First-principles data

amorphous Si<sub>3</sub>N<sub>4</sub> with 4.3 NH<sub>2</sub>/nm² and 4.3 NH/nm² vs amorphous SiO<sub>2</sub> with 4.1 OH/nm², initial uptake of tricarbonyl(trimethylenemethane)ruthenium after the inhibitor trimethoxy(propyl)silane (100 Pa; a layer with a one-molecule gap in each cell wherever it stays), precursor at 10 Pa; transition-state theory on r2SCAN+rVV10 (no better than guessing on published processes) (remark: this method missed its lab check on sticking probabilities; first steps on ideal surfaces, not a film's selectivity; one patch of a glass that a learned potential made; the limits are for a further step that takes 1 s or no time; the reference surface relaxed to a lower form; the slab has a lower form; this approach missed its lab check on selectivity); lower limit of lg(r_Si<sub>3</sub>N<sub>4</sub>/r_SiO<sub>2</sub>) at 150 °C -6.2; lower limit of lg(r_Si<sub>3</sub>N<sub>4</sub>/r_SiO<sub>2</sub>) at 250 °C -6.6; lower limit of lg(r_Si<sub>3</sub>N<sub>4</sub>/r_SiO<sub>2</sub>) at 350 °C -5.3; upper end of the estimated range of log10 of the Si<sub>3</sub>N<sub>4</sub>-to-SiO<sub>2</sub> uptake rate ratio at 150 °C -2.2; upper end of the estimated range of log10 of the Si<sub>3</sub>N<sub>4</sub>-to-SiO<sub>2</sub> uptake rate ratio at 250 °C 0.0; upper end of the estimated range of log10 of the Si<sub>3</sub>N<sub>4</sub>-to-SiO<sub>2</sub> uptake rate ratio at 350 °C 2.2